First-principles data

Compound  Space group  Case  Theory  Remark  Energy of the lowest plasmon for the best-conducting or the mean polarisation [eV]
YTh3C2  R3m  wavelength: 633, thickness: 10  PBEsol, for the best-conducting or the mean polarisation  above a zero of ε1 at 2.63 eV that is too damped to count  13.68